{"compound": "second intermediate in the aqueous cleavage of the Si-O bond of Si(OH)3-OSn(OH)3 (a cluster model of a silicate of Sn) by acid hydrolysis with H3O⁺", "system": "3 further explicit waters, etchant at 1 mol/L, associative path; at this point: adduct", "method": "ωB97M-V/SMD//B3LYP-D4", "Si-O Wiberg bond order (bond to the leaving group)": 0.40, "IAO partial charge of the central Si [e]": 1.89, "IAO atomic charge on the departing O atom [e]": -0.83}
{"compound": "gaseous TaH2F3", "system": "name: trifluorodihydridotantalum", "method": "ωB97M-V//ωB97X-D3(BJ)", "H 1s contribution to the orbital from which the electron is removed in vertical ionisation [%]": 56, "Ta 5d contribution to the orbital from which the electron is removed in vertical ionisation [%]": 25, "F 2p contribution to the orbital from which the electron is removed in vertical ionisation [%]": 14, "root-mean-square radius of the orbital emptied on vertical ionisation [Å]": 1.7}
{"compound": "a-Al2O3 (7.2 OH/nm²)", "system": "reaction O-H* + Mo(NtBu)2(NMe2)2 → O-Mo(NtBu)2(NMe2)* + HNMe2 (Mo(NtBu)2(NMe2)2 = bis(tert-butylimido)bis(dimethylamido)molybdenum) at a full inhibitor layer of bis(dimethylamino)dimethylsilane (bound by SiMe2(NMe2)2 + H* → SiC4H12N* + C2H7N; 1.8 per nm²), less one molecule per cell,, 1.11 nm² slab cell, gas phase at 10 Pa", "method": "transition-state theory on HSE06-D3(BJ)//r²SCAN+rVV10", "remark": "not checked against measurements; crowded by its periodic images; from a constrained structure, not a true saddle; one patch of a glass that a learned potential made; the slab has a lower form; the top may be a constrained point on the way into the layer; with estimated vibrations", "Ea(from adsorbed state, 250 °C) in the Arrhenius rate law [eV]": 0.69, "log10 of the surface reaction rate constant relative to the adsorbed state, k in s⁻¹, T = 250 °C": 5.4}
{"compound": "P42/nmc tetragonal ZrO2 containing 6.25% yttrium and 6.25% tantalum on the metal sites", "system": "lattice-matched to the polar phase's (001) plane under -2% biaxial strain, own minimum-energy orientation, cation disorder from a single Zr28Y2Ta2O64 SQS", "method": "DFT (PBEsol)", "remark": "the same calculation in r2SCAN+rVV10 missed its lab check", "mean static dielectric constant at fixed strain": 52.9, "static εr normal to the film (constant strain, C4 axis along the film normal)": 25.0, "smallest principal component of the clamped static dielectric tensor": 24.2, "intermediate principal low-frequency dielectric constant at constant strain, ionic plus electronic": 60.6, "largest principal static εr at constant strain": 73.8}